Simulation summary

According to PBEsol+DMFT, zirconium vanadium telluride (Zr₂VTe₆) (space group C2/m, #12) has a max. long-lived d moment (PM state) of 1.919 μ_B, a max. d-shell μ_inst of 2.470 μ_B and a quasiparticle mass enhancement factor m*/mb of 2.665. According to PBEsol+DMFT, a (110)-oriented film of intermetallic Ti₂WRh (t ≈ 9 Å, outermost Ti atoms replaced with Cr) has a max. long-lived d moment (PM state) of 1.715 μ_B, a max. d-shell μ_inst of 2.665 μ_B and a quasiparticle mass enhancement factor m*/mb of 2.373. According to PBEsol+DMFT, Cu4GaFe3S8 (space group C2) (remark: not the ground state) has a max. long-lived d moment (PM state) of 3.214 μ_B and a max. d-shell μ_inst of 3.337 μ_B. According to PBEsol+DMFT, vanadium aluminum fluoride (VAlF₅) (space group Immm, #71) has a max. long-lived d moment (PM state) of 2.983 μ_B and a max. d-shell μ_inst of 3.003 μ_B. According to PBEsol+DMFT, a neutral S vacancy (site 4 of 4) in MnS2 (space group Pm) (24-atom cell) has a max. long-lived d moment (PM state) of 2.931 μ_B and a max. d-shell μ_inst of 3.236 μ_B. At the PBEsol+DMFT level, strontium zirconium iron oxide (Sr₃ZrFe₂O₉) (space group P-3m1, #164) shows a max. long-lived d moment (PM state) of 3.803 μ_B and a max. d-shell μ_inst of 3.958 μ_B. According to PBEsol+DMFT, Mn2Te3 (space group P63/mcm) has a max. long-lived d moment (PM state) of 3.132 μ_B and a max. d-shell μ_inst of 3.366 μ_B. According to PBEsol+DMFT, the (0001) surface of Fe3Pt (space group P63/mmc) (19.2 Å film) has a max. long-lived d moment (PM state) of 2.546 μ_B and a max. d-shell μ_inst of 2.790 μ_B. According to PBEsol+DMFT, the (100) intermetallic Fe₈Pt surface (space group I4/mmm, #139) (8.6 Å thick film) has a max. long-lived d moment (PM state) of 2.721 μ_B and a max. d-shell μ_inst of 2.882 μ_B. According to PBEsol+DMFT, the (100) intermetallic FePd₃ surface (space group I4/mmm, #139) (3.8 Å thick film) has a max. long-lived d moment (PM state) of 3.111 μ_B and a max. d-shell μ_inst of 3.198 μ_B. According to PBEsol+DMFT, ScZrNi2 (space group Fm-3m) has a max. long-lived d moment (PM state) of 0.083 μ_B, a max. d-shell μ_inst of 1.034 μ_B and a quasiparticle mass enhancement factor m*/mb of 1.164. According to PBEsol+DMFT, a neutral Te monovacancy (v_Te) (site 3 of 4) in Mo₃VSe₄Te₄ (space group P1, #1) (calculated in a cell of 24 atoms) has a max. long-lived d moment (PM state) of 0.454 μ_B and a max. d-shell μ_inst of 1.894 μ_B. According to PBEsol+DMFT, a Sb atom occupying a Cr lattice site (Sb_Cr) in intermetallic CrGaAl₂ (space group I4/mmm, #139) (on 1 of 8 sublattice sites) has a max. long-lived d moment (PM state) of 2.241 μ_B and a max. d-shell μ_inst of 2.847 μ_B. According to PBEsol+DMFT, a neutral N vacancy (site 2 of 3) in K2BaCuN6O12 (space group Fmmm) (44-atom cell) has a max. long-lived d moment (PM state) of 0.262 μ_B and a max. d-shell μ_inst of 0.565 μ_B. According to PBEsol+DMFT, a neutral Ni monovacancy (V_Ni) in iron nickel gallium nitride (Fe₆NiGaN₂) (space group Fm-3m, #225) (calculated in a cell of 40 atoms) has a max. long-lived d moment (PM state) of 1.646 μ_B and a max. d-shell μ_inst of 2.286 μ_B. According to PBEsol+DMFT, a neutral Mn vacancy in MnTiF6 (space group Fm-3m) (32-atom cell) (remark: doubtful: the run may have ended in a false, metastable or unconverged electronic or spin state) has a max. long-lived d moment (PM state) of 3.935 μ_B and a max. d-shell μ_inst of 3.971 μ_B.